First-principles data

(001)-oriented Ta10Nb surface (space group C2/m), t_film = 14.2 Å / r2SCAN / electronic density of states near the Fermi level (within about 0.2 eV) 1.129 states/eV per atom
(001)-oriented ScZnIn2 surface (space group Cmcm), t_film = 12.4 Å / LDA / electronic density of states near the Fermi level (within about 0.2 eV) 0.759 states/eV per atom
Ge3Te4, (001) film, about 12 Å thick / PBEsol / electronic density of states near the Fermi level (within about 0.2 eV) 0.359 states/eV per atom
V5Cr4Ni (space group P4/mmm) / LDA / electronic density of states near the Fermi level (within about 0.2 eV) 1.055 states/eV per atom
(110)-oriented Ta3Pt4 surface (space group I4/mmm), t_film = 7.1 Å / r2SCAN / electronic density of states near the Fermi level (within about 0.2 eV) 0.574 states/eV per atom
SrCu2As2 (space group P4/nmm), (100) surface, 6.4 Å film / HSE12s / electronic density of states near the Fermi level (within about 0.2 eV) 0.391 states/eV per atom
V2S (space group P4/nmm), ultrathin sheet, 3 layers thick / rVV10 / electronic density of states near the Fermi level (within about 0.2 eV) 0.808 states/eV per atom
(100)-oriented WMo2Al8 surface (space group C2/m), t_film = 13.5 Å / r2SCAN / electronic density of states near the Fermi level (within about 0.2 eV) 0.423 states/eV per atom
CuGaSn (space group R-3m) / HSE06 / electronic density of states near the Fermi level (within about 0.2 eV) 0.316 states/eV per atom
(10-10)-oriented CoCuSn6 surface (space group R-3), t_film = 8.8 Å / r2SCAN / electronic density of states near the Fermi level (within about 0.2 eV) 0.480 states/eV per atom
ScZrIn (space group I4mm) / r²SCAN+D3(BJ) / electronic density of states near the Fermi level (within about 0.2 eV) 0.650 states/eV per atom / average vF 3.678 10⁵ m/s
(110)-oriented Heusler VNi2Al surface, t_film = 6.1 Å / LDA / electronic density of states near the Fermi level (within about 0.2 eV) 1.247 states/eV per atom
YSc2CuAl3Ge2 (space group Amm2), (010) surface, 5.9 Å film / r2SCAN / electronic density of states near the Fermi level (within about 0.2 eV) 0.228 states/eV per atom
Sc2MnGe2 (space group P4/mbm), (100) surface, 6.5 Å film / HSE06 (remark: not the ground state) / electronic density of states near the Fermi level (within about 0.2 eV) 0.357 states/eV per atom / highest spin magnetic moment among all atomic sites 4.448 μB
(100)-oriented MgLaCu2Al surface (space group I-4m2), t_film = 8.3 Å / HSE06 (remark: doubtful) / electronic density of states near the Fermi level (within about 0.2 eV) 0.649 states/eV per atom
Ag3Al, (11-20)-oriented slab, thickness ≈ 9 Å / vdW-DF3-opt2 / electronic density of states near the Fermi level (within about 0.2 eV) 0.317 states/eV per atom
(100)-oriented PdAu surface (space group Pmma), t_film = 4.7 Å / HSE06 / electronic density of states near the Fermi level (within about 0.2 eV) 0.487 states/eV per atom
(010)-oriented Si2CGe surface (space group Cm), t_film = 5.0 Å / r2SCAN / electronic density of states near the Fermi level (within about 0.2 eV) 0.497 states/eV per atom
(110)-oriented MnFe4PtNi4 surface (space group P4mm), t_film = 3.6 Å / r2SCAN / electronic density of states near the Fermi level (within about 0.2 eV) 0.674 states/eV per atom / near-EF spin polarization -65.80 % / highest spin magnetic moment among all atomic sites 4.296 μB
(10-10)-oriented ScCuGe surface (space group P-62m), t_film = 16.7 Å / PBEsol / electronic density of states near the Fermi level (within about 0.2 eV) 0.295 states/eV per atom
Pt3Au (space group P4/mmm), (110) surface, 5.9 Å film / HSE06 / electronic density of states near the Fermi level (within about 0.2 eV) 0.488 states/eV per atom
(10-10)-oriented MgIn2 surface (space group P-62m), t_film = 9.7 Å / SG4 (remark: doubtful) / electronic density of states near the Fermi level (within about 0.2 eV) 0.565 states/eV per atom
(100)-oriented ScNb2Si2 surface (space group P4/mbm), t_film = 17.1 Å / WC / electronic density of states near the Fermi level (within about 0.2 eV) 0.708 states/eV per atom
(110)-oriented Hf2NiC surface (space group Cmcm), t_film = 9.8 Å / r2SCAN / electronic density of states near the Fermi level (within about 0.2 eV) 0.594 states/eV per atom
(010)-oriented Sr2HfBiO6 surface (space group P2_1/c), t_film = 8.9 Å / r²SCAN+rVV10 (remark: doubtful: a missing or small moment may come from starting with too little spin, or none) / electronic density of states near the Fermi level (within about 0.2 eV) 0.205 states/eV per atom
IrSn2, (311)-oriented slab, thickness ≈ 8 Å, Ge substituted for the outermost Sn / HSE06 / electronic density of states near the Fermi level (within about 0.2 eV) 0.490 states/eV per atom
PtCu4 (space group I4/mmm), (110) surface, 3.9 Å film / r2SCAN (remark: doubtful) / electronic density of states near the Fermi level (within about 0.2 eV) 0.434 states/eV per atom
Co5Pt2 (space group C2/m) / PBEsol / electronic density of states near the Fermi level (within about 0.2 eV) 1.010 states/eV per atom / near-EF spin polarization -68.01 % / highest spin magnetic moment among all atomic sites 1.766 μB
Hf4AuZnC2 (space group P-6m2) / r²SCAN+SOC / electronic density of states near the Fermi level (within about 0.2 eV) 0.531 states/eV per atom
L12 Fe3Pt (space group Pm-3m), (311) surface, 4.4 Å film / r²SCAN+rVV10 / electronic density of states near the Fermi level (within about 0.2 eV) 0.733 states/eV per atom / near-EF spin polarization -63.55 % / highest spin magnetic moment among all atomic sites 3.290 μB
Ca3Pd2In3Ge (space group P-62m) / HSE06 (remark: doubtful) / electronic density of states near the Fermi level (within about 0.2 eV) 0.310 states/eV per atom
(10-10)-oriented Sc2SiTe surface (space group R-3m), t_film = 5.7 Å / r2SCAN / electronic density of states near the Fermi level (within about 0.2 eV) 0.890 states/eV per atom